Simulation summary

W3ZnCd2Al6 (space group Fmmm) by r2SCAN+SOC → volume 15.7 Å³/atom
ordered HfS0.5SeTe0.5 (space group P3m1), under uniaxial strain of +0.75% in the [11-20] direction by r2SCAN+D3(BJ) → volume 25.9 Å³/atom